* H interstitial near the amorphous HfO₂/amorphous In₂O₃ interface, 6.8 Å into the amorphous In2O3 from interface 2, bonded to 1 O at charge +1, bonded to 2 In at charge -1: DFT-HSE06 (remark: one site in one model; one charge is only metastable; its depth differs with its charge; this method missed its lab check) defect level (+1/-1) above EV of a-In₂O₃ 3.86 eV, energy from the +1/-1 transition level up to the amorphous In₂O₃ CBM -1.82 eV, defect level (+1/-1) above EV of a-HfO₂ 3.97 eV, energy from the +1/-1 transition level up to the amorphous HfO₂ CBM 1.59 eV